rev-vdW-DF2 gives a sheet of SnGeSe2 (+2.4% biaxial strain in its plane) a mean NN distance of 2.618 Å, an out-of-plane distance between the outermost atoms of 8.348 Å and a shortest bond length from Sn to its first coordination sphere of 2.739 Å.

hybrid DFT (HSE06) gives Cd<sub>2</sub>Zr<sub>2</sub>P<sub>3</sub>Cl<sub>3</sub> [#12] a theoretical minimum direct band gap of 1.502 eV.

GW (G₀W₀@PBE) predicts that Na<sub>2</sub>PtH<sub>6</sub> [#225] has a theoretical band gap of 5.68 eV.

r2SCAN+rVV10 gives ZrTiNbN<sub>3</sub> [#107] a density of states within about 0.2 eV of the Fermi energy of 0.420 states/eV per atom.

PET-OMat-S (machine-learned potential) gives In<sub>5</sub>Ga<sub>2</sub>P<sub>4</sub>As<sub>3</sub> [#160] a G<sub>Hill</sub> of 30.01 GPa, a VRH Young's modulus of 76.44 GPa, a single-crystal elastic constant C11 of 99.34 GPa, a single-crystal elastic constant C12 of 35.42 GPa, a single-crystal elastic constant C13 of 30.72 GPa and a single-crystal elastic constant C33 of 114.2 GPa.

SevenNet-l3i5 (machine-learned potential) gives Sr<sub>2</sub>NbZrO<sub>6</sub> [#123] a lowest Γ-point phonon frequency excluding acoustic modes (imaginary reported as negative) of -36.35 1/cm.

DFT (r2SCAN) predicts that Ag<sub>6</sub>SnBi [#25] has a density of states within about 0.2 eV of the Fermi energy of 0.236 states/eV per atom.

DFT-PBEsol predicts that a two-dimensional structure of plumbous chloride (in the PbBr<sub>2</sub> lattice) has a conduction band minimum below the vacuum level of 4.31 eV.

PW91+U predicts that O3-potassium chromium disulfide has a magnetic moment of 0.75 μB per atom.

revPBE predicts that Ba2TiPbO6 [P4/mmm] (remark: doubtful) has a density of states within about 0.2 eV of the Fermi energy of 0.032 states/eV per atom.

TPSS predicts that GeGa<sub>2</sub>Te<sub>4</sub> [#119] has a density of states within about 0.2 eV of the Fermi energy of 0.520 states/eV per atom.

DFT-PBE predicts that WGeO4 [Pnna] (-1% biaxial strain in the (010) plane) has a strain energy per atom of 1.688 meV atom⁻¹ and an average in-plane stress (tensile positive) of -1.652 GPa.

SevenNet-l3i5 (machine-learned potential) predicts that SrSnZr2O6 [P4/mmm] has an E<sub>f</sub> of -2.72 eV/atom.

SevenNet-l3i5 (machine-learned potential) predicts that α-dilithium oxide has a lowest Γ-point phonon frequency excluding acoustic modes (imaginary reported as negative) of 369.3 1/cm.

DFT (r2SCAN) predicts that Cu<sub>2</sub>NiF<sub>6</sub> [#136] has a theoretical E<sub>CBM</sub> − E<sub>VBM</sub> over the mesh k-points only (may exceed the true E<sub>g</sub>, taken as 0 if below 0.1 eV) of 0.00 eV.

PET-MAD-S 1.6 (machine-learned potential) predicts that CoNi<sub>3</sub>Si<sub>8</sub> [#65] (under uniaxial strain of +0.8% in the [010] direction) has a strain energy per atom of 0.461 meV atom⁻¹ and a σ<sub>uniaxial</sub> (tensile > 0) of 1.438 GPa.

DFT-PBEsol predicts that ZnHfO<sub>3</sub> [#161] (strained +3% in shear between [11-20] and [0001]) (remark: doubtful) has a harmonic mean of the directional hole effective masses of 2.788 m0.

PBE+U predicts that SrCo<sub>4</sub>O<sub>7</sub> [#15] has a largest local spin magnetic moment μ<sub>spin</sub> of 2.880 Bohr magnetons.

DFT-PBEsol gives Cs<sub>3</sub>Cu<sub>8</sub>Se<sub>6</sub> [#12] ((001) biaxial strain, ε = +1%) (remark: doubtful) a density of states within about 0.4 eV of the Fermi energy of 0.236 states/eV per atom.

WC gives PdZnP<sub>4</sub> [#7] (under uniaxial strain of -3% in the [001] direction) a theoretical band gap of 0.24 eV.

DFT-PBE predicts that PtP2 [P-3m1] has a density of states within about 0.2 eV of the Fermi energy of 0.347 states/eV per atom.

mBJ gives caustic soda [#160] (strained +2.25% in shear between [0001] and [11-20]) a theoretical minimum direct band gap of 6.926 eV.

DFT-PBEsol predicts that PbGe2Te3 [P-3m1] (+1% biaxial strain in the (0001) plane, other dimensions held) has a theoretical minimum direct band gap of 0.509 eV.

DFT-PBEsol predicts that ordered Ta<sub>1.5</sub>Nb<sub>0.5</sub>O<sub>5</sub> [#38] (at p = 1.5 GPa) has a longest center-to-vertex distance in the Nb coordination polyhedron of 1.983 Å and a relative volume variation of -1.893 %.